Computed values

## ordered Ga0.5Al0.5As0.5P0.5 in R3m, rhombohedral
Boltzmann equation in r²SCAN+rVV10 results
coherence fraction κ_C/(κ_P + κ_C) at 300 K from r2SCAN BTE calculations: 0.14 %
r2SCAN Boltzmann-transport lattice thermal conductivity anisotropy (highest/lowest direction) at 300 K: 1.13
smallest eigenvalue of the κ_L tensor at 300 K (r2SCAN-BTE): 46.70 W/m·K
average phonon linewidth-to-frequency ratio at 300 K from the Boltzmann transport equation with r2SCAN: 0.47 %
r2SCAN BTE lattice thermal conductivity at 300 K, averaged over x, y and z: 50.71 W/m·K

## ZnMnTe2 in P-4m2
Boltzmann equation in r²SCAN+rVV10 results
coherence fraction κ_C/(κ_P + κ_C) at 300 K from r2SCAN BTE calculations: 0.00 %
average phonon linewidth-to-frequency ratio at 300 K from the Boltzmann transport equation with r2SCAN: 1.10 %

## Sr4Se3S in R-3m
Boltzmann equation in r²SCAN+rVV10 results
coherence fraction κ_C/(κ_P + κ_C) at 300 K from r2SCAN BTE calculations: 2.00 %
r2SCAN Boltzmann-transport lattice thermal conductivity anisotropy (highest/lowest direction) at 300 K: 1.09
smallest eigenvalue of the κ_L tensor at 300 K (r2SCAN-BTE): 8.32 W/m·K
average phonon linewidth-to-frequency ratio at 300 K from the Boltzmann transport equation with r2SCAN: 0.80 %
r2SCAN BTE lattice thermal conductivity at 300 K, averaged over x, y and z: 8.82 W/m·K

## O4 Se1 Si1 Sm2 in Pbcm, orthorhombic
Boltzmann equation in r²SCAN results
coherence fraction κ_C/(κ_P + κ_C) at 300 K from r2SCAN BTE calculations: 9.32 %
average phonon linewidth-to-frequency ratio at 300 K from the Boltzmann transport equation with r2SCAN: 1.61 %

## Ca1 In2 P2 in P63/mmc, hexagonal
Boltzmann equation in r²SCAN+rVV10 results
coherence fraction κ_C/(κ_P + κ_C) at 300 K from r2SCAN BTE calculations: 1.70 %
r2SCAN Boltzmann-transport lattice thermal conductivity anisotropy (highest/lowest direction) at 300 K: 1.15
smallest eigenvalue of the κ_L tensor at 300 K (r2SCAN-BTE): 5.99 W/m·K
average phonon linewidth-to-frequency ratio at 300 K from the Boltzmann transport equation with r2SCAN: 1.47 %
r2SCAN BTE lattice thermal conductivity at 300 K, averaged over x, y and z: 6.60 W/m·K

## zinc blende cadmium(II) selenide
Boltzmann equation in r²SCAN+rVV10 results
coherence fraction κ_C/(κ_P + κ_C) at 300 K from r2SCAN BTE calculations: 2.07 %
r2SCAN Boltzmann-transport lattice thermal conductivity anisotropy (highest/lowest direction) at 300 K: 1.00
smallest eigenvalue of the κ_L tensor at 300 K (r2SCAN-BTE): 7.13 W/m·K
average phonon linewidth-to-frequency ratio at 300 K from the Boltzmann transport equation with r2SCAN: 2.56 %
r²SCAN+rVV10 κ_l,avg at T = 300 K: 7.13 W/m·K
expt.: CdSe (P63mc): thermal conductivity 0.063 W/(cm K) (300 K)

## B4 La5 N9 in Pbcm, orthorhombic
Boltzmann equation in r²SCAN results
coherence fraction κ_C/(κ_P + κ_C) at 300 K from r2SCAN BTE calculations: 20.28 %
average phonon linewidth-to-frequency ratio at 300 K from the Boltzmann transport equation with r2SCAN: 2.19 %

## Ga2 O5 Si1 in I41/amd, tetragonal
Boltzmann equation in r²SCAN results
coherence fraction κ_C/(κ_P + κ_C) at 300 K from r2SCAN BTE calculations: 5.59 %
r2SCAN Boltzmann-transport lattice thermal conductivity anisotropy (highest/lowest direction) at 300 K: 2.27
smallest eigenvalue of the κ_L tensor at 300 K (r2SCAN-BTE): 5.91 W/m·K
average phonon linewidth-to-frequency ratio at 300 K from the Boltzmann transport equation with r2SCAN: 2.03 %
r2SCAN direction-averaged lattice thermal conductivity κ_L at 300 K: 10.92 W/m·K

## B1 Ca1 O4 Sc1 in Pnma, orthorhombic
Boltzmann equation in r²SCAN results
coherence fraction κ_C/(κ_P + κ_C) at 300 K from r2SCAN BTE calculations: 21.73 %
r2SCAN Boltzmann-transport lattice thermal conductivity anisotropy (highest/lowest direction) at 300 K: 1.68
smallest eigenvalue of the κ_L tensor at 300 K (r2SCAN-BTE): 2.53 W/m·K
average phonon linewidth-to-frequency ratio at 300 K from the Boltzmann transport equation with r2SCAN: 5.13 %
r2SCAN direction-averaged lattice thermal conductivity κ_L at 300 K: 3.19 W/m·K

## Ge3 La6 N2 in I4/mmm, tetragonal
Boltzmann equation in r²SCAN results
coherence fraction κ_C/(κ_P + κ_C) at 300 K from r2SCAN BTE calculations: 14.74 %
average frequency-normalised phonon broadening at 300 K at the r2SCAN level: 4.5 %

## Ca1 Ga2 Te4 in Cccm, orthorhombic
Boltzmann equation in r²SCAN results
coherence fraction κ_C/(κ_P + κ_C) at 300 K from r2SCAN BTE calculations: 9.09 %
r2SCAN Boltzmann-transport lattice thermal conductivity anisotropy (highest/lowest direction) at 300 K: 2.31
lowest directional κ_L at 300 K (r2SCAN): 0.81 W/m·K
average phonon linewidth-to-frequency ratio at 300 K from the Boltzmann transport equation with r2SCAN: 3.06 %
r2SCAN BTE lattice thermal conductivity at 300 K, averaged over x, y and z: 1.18 W/m·K

## Ca3Ti2O7 in Cmc21
Boltzmann equation in r²SCAN results
coherence fraction κ_C/(κ_P + κ_C) at 300 K from r2SCAN BTE calculations: 32.09 %
r2SCAN Boltzmann-transport lattice thermal conductivity anisotropy (highest/lowest direction) at 300 K: 1.10
smallest eigenvalue of the κ_L tensor at 300 K (r2SCAN-BTE): 3.28 W/m·K
average phonon linewidth-to-frequency ratio at 300 K from the Boltzmann transport equation with r2SCAN: 3.80 %
r2SCAN BTE lattice thermal conductivity at 300 K, averaged over x, y and z: 3.49 W/m·K
r2SCAN orientationally averaged lattice thermal conductivity κ_lat for 20 nm grains at 300 K: 2.41 W/m·K

## O7 Ru1 Y3 in C2221, orthorhombic
Boltzmann equation in r²SCAN results
coherence fraction κ_C/(κ_P + κ_C) at 300 K from r2SCAN BTE calculations: 32.00 %
average phonon linewidth-to-frequency ratio at 300 K from the Boltzmann transport equation with r2SCAN: 6.40 %

## As1 In1 S1 Zn1 in R3m, rhombohedral
Boltzmann equation in r²SCAN+rVV10 results
coherence fraction κ_C/(κ_P + κ_C) at 300 K from r2SCAN BTE calculations: 1.15 %
r2SCAN Boltzmann-transport lattice thermal conductivity anisotropy (highest/lowest direction) at 300 K: 1.03
smallest eigenvalue of the κ_L tensor at 300 K (r2SCAN-BTE): 8.49 W/m·K
average phonon linewidth-to-frequency ratio at 300 K from the Boltzmann transport equation with r2SCAN: 3.27 %
r2SCAN BTE lattice thermal conductivity at 300 K, averaged over x, y and z: 8.57 W/m·K

## As1 K1 in P212121, orthorhombic
Boltzmann equation in r²SCAN results
coherence fraction κ_C/(κ_P + κ_C) at 300 K from r2SCAN BTE calculations: 19.86 %
r2SCAN Boltzmann-transport lattice thermal conductivity anisotropy (highest/lowest direction) at 300 K: 1.79
smallest eigenvalue of the κ_L tensor at 300 K (r2SCAN-BTE): 0.56 W/m·K
average phonon linewidth-to-frequency ratio at 300 K from the Boltzmann transport equation with r2SCAN: 3.70 %
r2SCAN BTE lattice thermal conductivity at 300 K, averaged over x, y and z: 0.73 W/m·K

## aluminium antimonide (AlSb)
Boltzmann equation in r²SCAN results
coherence fraction κ_C/(κ_P + κ_C) at 300 K from r2SCAN BTE calculations: 0.41 %
r2SCAN Boltzmann-transport lattice thermal conductivity anisotropy (highest/lowest direction) at 300 K: 1.00
smallest eigenvalue of the κ_L tensor at 300 K (r2SCAN-BTE): 60.94 W/m·K
average phonon linewidth-to-frequency ratio at 300 K from the Boltzmann transport equation with r2SCAN: 0.17 %
r2SCAN BTE lattice thermal conductivity at 300 K, averaged over x, y and z: 60.94 W/m·K
r2SCAN orientationally averaged lattice thermal conductivity κ_lat for 20 nm grains at 300 K: 6.21 W/m·K
expt.: thermal conductivity 0.56 W/(cm K)

## Ba1 Cu2 O2 in I41/amd, tetragonal
Boltzmann equation in r²SCAN results
coherence fraction κ_C/(κ_P + κ_C) at 300 K from r2SCAN BTE calculations: 11.01 %
κ_ph anisotropy (most conductive over least conductive direction) at T = 300 K in r2SCAN: 1.38
lowest directional κ_L at 300 K (r2SCAN): 2.27 W/m·K
average frequency-normalised phonon broadening at 300 K at the r2SCAN level: 4.1 %
r2SCAN BTE lattice thermal conductivity at 300 K, averaged over x, y and z: 2.85 W/m·K

## ordered Mg0.25Cd0.25Zn0.5S in I-42m, tetragonal
Boltzmann equation in r²SCAN results
coherence fraction κ_C/(κ_P + κ_C) at 300 K from r2SCAN BTE calculations: 1.00 %
r2SCAN Boltzmann-transport lattice thermal conductivity anisotropy (highest/lowest direction) at 300 K: 1.12
lowest directional κ_L at 300 K (r2SCAN): 10.2 W/m·K
average phonon linewidth-to-frequency ratio at 300 K from the Boltzmann transport equation with r2SCAN: 1.34 %
r2SCAN BTE lattice thermal conductivity at 300 K, averaged over x, y and z: 11.02 W/m·K

## CaGeO3 wollastonite in P-1
Boltzmann equation in r²SCAN results
coherence fraction κ_C/(κ_P + κ_C) at 300 K from r2SCAN BTE calculations: 21.67 %
r2SCAN Boltzmann-transport lattice thermal conductivity anisotropy (highest/lowest direction) at 300 K: 1.38
smallest eigenvalue of the κ_L tensor at 300 K (r2SCAN-BTE): 2.23 W/m·K
average phonon linewidth-to-frequency ratio at 300 K from the Boltzmann transport equation with r2SCAN: 4.11 %
r2SCAN direction-averaged lattice thermal conductivity κ_L at 300 K: 2.68 W/m·K

## Ag2 Be1 Se4 Si1 in I-4, tetragonal
Boltzmann equation in r²SCAN+rVV10 results
coherence fraction κ_C/(κ_P + κ_C) at 300 K from r2SCAN BTE calculations: 19.96 %
r2SCAN Boltzmann-transport lattice thermal conductivity anisotropy (highest/lowest direction) at 300 K: 1.48
smallest eigenvalue of the κ_L tensor at 300 K (r2SCAN-BTE): 0.59 W/m·K
average frequency-normalised phonon broadening at 300 K from r2SCAN including dispersion interactions: 4.8 %
r2SCAN BTE lattice thermal conductivity at 300 K, averaged over x, y and z: 0.78 W/m·K

## langasite-type La3Ga5SnO14
Boltzmann equation in r²SCAN results
coherence fraction κ_C/(κ_P + κ_C) at 300 K from r2SCAN BTE calculations: 50.00 %
r2SCAN Boltzmann-transport lattice thermal conductivity anisotropy (highest/lowest direction) at 300 K: 1.48
smallest eigenvalue of the κ_L tensor at 300 K (r2SCAN-BTE): 1.07 W/m·K
average frequency-normalised phonon broadening at 300 K at the r2SCAN level: 5.2 %
r2SCAN BTE lattice thermal conductivity at 300 K, averaged over x, y and z: 1.24 W/m·K

## Al1 O4 Ru1 in P21/c, monoclinic
Boltzmann equation in r²SCAN results
coherence fraction κ_C/(κ_P + κ_C) at 300 K from r2SCAN BTE calculations: 1.25 %
average phonon linewidth-to-frequency ratio at 300 K from the Boltzmann transport equation with r2SCAN: 0.92 %

## spinel magnesium thioindate
Boltzmann equation in r²SCAN+rVV10 results
coherence fraction κ_C/(κ_P + κ_C) at 300 K from r2SCAN BTE calculations: 5.92 %
r2SCAN Boltzmann-transport lattice thermal conductivity anisotropy (highest/lowest direction) at 300 K: 1.00
smallest eigenvalue of the κ_L tensor at 300 K (r2SCAN-BTE): 7.03 W/m·K
average phonon linewidth-to-frequency ratio at 300 K from the Boltzmann transport equation with r2SCAN: 1.99 %
r2SCAN BTE lattice thermal conductivity at 300 K, averaged over x, y and z: 7.03 W/m·K
average lattice thermal conductivity at 300 K for a grain size of 20 nm (r2SCAN+rVV10): 1.82 W/m·K

## Cd2Sn2AsP3 in C2
Boltzmann equation in r²SCAN+rVV10 results
coherence fraction κ_C/(κ_P + κ_C) at 300 K from r2SCAN BTE calculations: 0.00 %
r2SCAN Boltzmann-transport lattice thermal conductivity anisotropy (highest/lowest direction) at 300 K: 1.15
smallest eigenvalue of the κ_L tensor at 300 K (r2SCAN-BTE): 11.12 W/m·K
average phonon linewidth-to-frequency ratio at 300 K from the Boltzmann transport equation with r2SCAN: 0.90 %
r²SCAN+rVV10 κ_l,avg at T = 300 K: 12.0 W/m·K